Calculated properties

formula; system; functional; remark; result
amorphous GaZnO_x (Ga/Zn = 2/1); "O atom (neighbours Ga at 1.88 Å (which has 4 O), Ga at 1.88 Å (4 O), Ga at 2.03 Å (5 O); 3.34 Å from the defect) at an O vacancy (charge 0; the missing O was bonded to 2 Ga and 2 Zn; nearest metals Zn at 2.1 Å, Ga at 2.2 Å, Ga at 2.2 Å, Zn at 2.3 Å and Ga at 3.5 Å)"; HSE06 on r²SCAN geometries; "such values missed their lab check; a learned potential made the glass"; "¹⁷O quadrupole coupling C_Q (eQV_zz/h) 5.78 MHz; ηQ 0.11"
amorphous InZnO_x (In/Zn = 1/5); "Zn atom (bonded to 4 O; 3.07 Å from the defect) at interstitial H (charge -1; as H on metal; nearest metals Zn at 1.7 Å, Zn at 1.8 Å, Zn at 2.2 Å, Zn at 2.7 Å and Zn at 2.7 Å)"; r2SCAN; "not checked against measurements; a learned potential made the glass; usually not the lowest form at this charge; without the cell's charged background, about 0.2 eV higher per unit of positive charge; with the core hole its sign may differ"; "ΔEB(Zn 1s, initial state) with respect to the pristine-film Zn average 0.05 eV; Zn 1s binding energy shift in the initial-state approximation, relative to the same atom without the defect -0.07 eV"